## wurtzite GaN (P6₃mc, #186), scandium substitutional on gallium paired with a boron substitutional on gallium, charge 0, Cs symmetry, local vibrational mode: the 3rd highest of 6, mostly of atoms other than the defect's B, in a phonon gap
DFT-r2SCAN results
remark: its lab check passed, but had no case like this
¹¹B→¹⁰B isotope shift of the harmonic frequency for the defect's B atom: 2.0 cm^-1
harmonic ¹⁴N → ¹⁵N isotope shift for an N atom 1.75 Å from the defect B atom: -5.7 cm^-1